Computed values

When the Ta interstitial (Ta_i) in wurtzite GaN (charge +3, no free-carrier scattering, 1e20 defects/cm³) is calculated with PBEsol (partly with r2SCAN force constants) + T-matrix and Boltzmann transport (remark: the same calculation in r2SCAN missed its lab check on dopants that give free carriers; the defect's scattering is probably a little low; rough, as a distortion around the defect is nearly unstable), the lattice thermal conductivity perpendicular to the c axis at room temperature is 42.9 W/(m·K) and the lattice thermal conductivity along the c axis at room temperature is 36.9 W/(m·K). We ran hybrid DFT (HSE06) on a regular O atom (as a self-trapping site) near the interface of amorphous HfO2 on amorphous In3GaZn2O8 (1.3 Å into the amorphous In3GaZn2O8 from interface 1, at a site bonded to 1 Hf + 2 In) (remark: one site in one model; shallow levels aren't counted) and found that its thermodynamically stable charge state with EF at the valence band maximum of amorphous In3GaZn2O8 is 2 e and its stable charge state with the Fermi level at the conduction band minimum of a-In3GaZn2O8 is 0.00 e. When 2H-MoS2:Ta (P63/mmc, [Ta] = 5.8×10²⁰ cm⁻³, 3.12% of Mo sites) (bulk layered crystal, periodic array of neutral dopants, at the undoped r2SCAN+rVV10 lattice, no spin-orbit coupling) is calculated with HSE06 on r2SCAN+rVV10 geometries (remark: this method missed its lab check), the theoretical ΔEg on doping (host-like band edges) is -0.089 eV. We ran a mean-field microkinetic model on optB88-vdW//rev-vdW-DF2 (worse than guessing on published processes) on thermal ALD of TiSi2 on Si-terminated C49-TiSi2(021) (axes a < c < b) from Ti(N(CH3)2)3Cp, then SiH3CH3 (doses: 10 Pa for 2 s then 100 Pa for 10 s, with 5 s purges) (remark: this model missed its lab check; the model has no sink for the precursor's carbon, so any that stays limits growth; no growth of TiSi2, with solid SiC favoured; that may be false, as this functional puts deposition too far uphill) and found that its net Si deposition per ALD cycle at 200 °C is 0.00 atoms/nm², its net Ti deposition per ALD cycle at 200 °C is 0.00 atoms/nm², its net Si deposition per ALD cycle at 300 °C is 0.00 atoms/nm², its net Ti deposition per ALD cycle at 300 °C is 0.00 atoms/nm², its net Si deposition per ALD cycle at 400 °C is 0.00 atoms/nm² and its net Ti deposition per ALD cycle at 400 °C is 0.00 atoms/nm². When the Mg-Mg pair (Mg_Al–Mg_Al) in 2H-AlN (in its lowest form at each charge) is calculated with hybrid DFT (HSE06) (remark: not checked against measurements), the relaxation volume of the defect with charge -1, electron chemical potential at the VBM is 10.0 Å^3, the relaxation volume of the defect with charge -1, electron chemical potential at the CBM is 3.0 Å^3, the linear strain dependence of the formation energy under in-plane biaxial tension on (001), defect charge -1, Fermi level pinned at the valence band edge is -380 meV/%, the rate of change of the formation energy with uniaxial-stress tensile strain along [100], q = -1, Fermi energy at the valence band edge, lowest value over orientations is -139 meV/% and the upper limit over orientations of the formation energy vs. tensile strain slope, uniaxial stress along [100], charge -1, Fermi energy at the valence band edge is -133 meV/%. We ran PBE0-D3(BJ)/SMD//B3LYP-D4 with 12 explicit outer waters on the single-electron reduction of the [Fe(C3H4N2)(H2O)5]³⁺ complex to [Fe(C3H4N2)(H2O)5]²⁺ in water (ligand, in any protonation state: pyrazole) (remark: the method's mean absolute error on like measurements is 0.19 V) and found that its standard reduction potential vs. SHE is 0.96 V. When the band of the symmetric C-H stretch of CH2 bonded to C and N (the higher in wavenumber of 2 such; one mode per cell) at the reacting site before the step (O)2Hf(NEtMe)2* + H2O → (O)2Hf(NEtMe)(OH)* + HNEtMe (earlier: Hf(NEtMe)4 binds at O-H and loses NEtMe as HNEtMe, then the grafted group loses NEtMe as HNEtMe to another O-H) on amorphous SiO2 with 4.1 OH per nm² (1.5 nm² cell) is calculated with rev-vdW-DF2 (remark: one small patch, and a learned potential made the glass), the average bond length for the stretching mode is 1.108 Å. We ran HSE06 ΔSCF on r2SCAN geometries on an In atom (with a share of the trapped electrons; neighbours O at 2.21, 2.22, 2.24, 2.29 and 2.49 Å; nearest metal In at 2.99 Å; 1.98 Å from the defect) at an O vacancy with one H 2.5 Å away (charge -1; as H on metal; the missing O was bonded to 3 In; the metals nearest to the vacant site are In at 1.7 Å, In at 2.0 Å, In at 2.5 Å, In at 3.3 Å and In at 4.0 Å) in am-In2O3 (remark: not checked against measurements; a learned potential made the glass; it may ionize in a larger cell; metals trap two of the electrons, and in HSE06 such forms are almost never as stable as charge +1; without the cell's charged background, about 0.2 eV higher per unit of positive charge) and found that its In 3d XPS binding energy shift vs. the mean over In atoms in the defect-free film is -0.16 eV.